YPdAs (space group P-6m2) was studied in optB88-vdW (remark: without LO-TO splitting), where its top optical phonon equals 231 cm⁻¹.
Within PET-MAD-S 1.6 (machine-learned potential), BiAlF6 (space group R-3) (remark: doubtful: it relaxed to a cell whose proportions differ from the given one's by over 8%; without LO-TO splitting) is found to have a top optical phonon of 570 cm⁻¹.
Within HISS, ScLa2Y (space group I-4m2) (remark: without LO-TO splitting) is found to have a top optical phonon of 148 cm⁻¹.
Al3NSb2 (space group I-4m2) was studied in hybrid DFT (HSE06) (remark: without LO-TO splitting), where its top optical phonon equals 438 cm⁻¹.
Cd4SnSb (space group P4/mmm) was studied in DFT (PBEsol) (remark: without LO-TO splitting), where its top optical phonon equals 125 cm⁻¹.
LaRu2GeP (space group I4mm) (+2% isotropic strain within the (001) plane) was studied in DFT (PBEsol) (remark: without LO-TO splitting), where its top optical phonon equals 343 cm⁻¹.
SrYGa4 (space group I-4m2) was studied in DFT (PBEsol) (remark: without LO-TO splitting), where its top optical phonon equals 253 cm⁻¹.
Lu2BiAsO8 (space group C2) (+2.4% isotropic strain within the (001) plane) was studied in DFT (PBEsol) (remark: doubtful: the cells may differ in a second way, such as a distortion that only some of them made, so their differences needn't come from the stated change; without LO-TO splitting), where its top optical phonon equals 758 cm⁻¹.